According to r2SCAN, CoNb8 [I4/mmm] has a magnetization M of 0.00 μ_B/atom. According to r2SCAN, NiRhSnY [F-43m] has a L* of 75, a CIELAB a* of -2, a b* (CIELAB color) of 5 and a C*_ab of 5. At the HSE06 level, SnSiTe3 [P-31m] shows a calculated E_gap of 0.00 eV. According to r2SCAN, Sr3Ga4Ge2 [C2/m] has a nearest-neighbour Ga–Ga distance of 2.43 Å, a closest Ga–Ge contact distance of 2.50 Å and a closest Sr–Ga contact distance of 3.32 Å. At the r²SCAN+rVV10 level, O4Ru [P-43n] shows an E_f of -0.69 eV per atom. Experiment gives O4Ru (phase not stated) a formation enthalpy of -239.3 kJ/mol, or -0.496 eV/atom. According to r²SCAN+rVV10, Er2Se6TbTl3 [C2/m] has an average Bader volume of Tl of 30.2 Å³, an average Bader volume of Tb of 16.9 Å³, an average Bader volume of Er of 15.7 Å³ and an average Bader volume of Se of 33.1 Å³. According to r2SCAN, Fe3Ni2 [R-3m] has a L* of 81, a CIELAB a* of 2, a b* (CIELAB color) of 2 and a C*_ab of 3. According to r2SCAN, Al2PtRhTi2 [P-6m2] has an unscreened Drude ħω_p of 3.58 eV, a smallest eigenvalue of the unscreened plasma frequency tensor of 3.45 eV, a lowest plasmon excitation energy of 17.69 eV, a plasmonic quality factor −ε_1/ε_2 at 633 nm of 0.26, a solar absorptance at zero transmittance of 38 % and a luminous transmittance of a 10 nm thick film of 24 %. According to r2SCAN, NY [P6_3/mmc] has an yttrium 4d occupation number per atom of 1.4, a DOS-weighted average of E − E_VBM over occupied Y 4d states of -1.96 eV, a nitrogen 2p occupation number per atom of 4.2 and a DOS-weighted average of E − E_VBM over occupied N 2p states of -1.76 eV. At the r²SCAN+rVV10 level, Cl6Hg3Se2Zr [P2_1/c] shows a DOS-weighted average of E − E_VBM over occupied Cl 3p states of -1.71 eV. According to r²SCAN+rVV10, C6H16F2N2O6SU [P-1] has a sulfur 3p occupation number per atom of 1.2, a DOS-weighted average of E − E_VBM over occupied S 3p states of -5.73 eV, a fluorine 2p occupation number per atom of 5.5 and a DOS-weighted average of E − E_VBM over occupied F 2p states of -2.87 eV. At the r2SCAN level, AsMgPt5 [P4/mmm] shows a platinum 5d density of states at the Fermi energy per eV per platinum atom of 0.43, an arsenic 4s density of states at the Fermi energy per eV per arsenic atom of 0.019 and an arsenic 4p density of states at the Fermi energy per eV per arsenic atom of 0.14. At the r2SCAN level, Co2Ir [P6/mmm] shows a mean Bader charge on cobalt atoms of 0.34 e and a mean Bader charge on iridium atoms of -0.68 e. At the r2SCAN level, As2Hg2O7 [P-1] shows a mean Bader charge on mercury atoms of 1.22 e, a mean Bader charge on arsenic atoms of 2.79 e and a mean Bader charge on oxygen atoms of -1.15 e. At the r2SCAN level, AgF6Ta [P-31c] shows a m*_DOS (electrons) of 7.3 m_0, an effective density of states in the conduction band at 300 K of 4.9e+20 cm^-3, an energy offset of the second conduction band from the first of 0.00 eV, an effective hole mass of 9.8 m_0, a hole DOS effective mass of 18 m_0 and an effective DOS N_v (T = 300 K) of 1.9e+21 cm^-3. According to r2SCAN, AgMnOTe [P4/nmm] has a zz component of the Ag electric-field-gradient tensor in its principal axis system of 4.20 ×10²¹ V/m², an asymmetry parameter η of the Ag EFG tensor of 0.00, a zz component of the Mn electric-field-gradient tensor in its principal axis system of 4.04 ×10²¹ V/m², an asymmetry parameter η of the Mn EFG tensor of 0.00, an absolute value of the nuclear quadrupole coupling constant of manganese of 32.2 MHz and a max. NQR freq. (Mn) of 9.67 MHz.